Calculated properties

Within r²SCAN+rVV10, a surface Ru atom (bonded to 6 Al and 4 Ru, and to Cl and Al of the adsorbate; 0.1 Å above the adsorbate-free surface's top heavy atom) beside reacted AlMeCl2 (split into CH3AlCl (on Ru) and Cl (on Al and Ru)) on bare RuAl(110) (coverage 1.00 per nm²) (remark: other products may be lower) is found to have a d<sub>min</sub>(Ru–Al) of 2.55 Å, a longest Ru–Al bond of 2.69 Å, a min. Ru-Ru bond distance of 2.93 Å, a maximum bond distance r<sub>max</sub>(Ru–Ru) of 3.14 Å, a d(Ru–Cl_ads) of 2.50 Å and a d(Ru–Al_ads) of 2.65 Å.